First-principles data

Calculations on InGa2Al3Sb6 (R3) with r2SCAN yield a B_0 of 53 GPa.

Calculations on CGeLaMo2Si (P4mm) with PBEsol yield a B_0 of 174 GPa.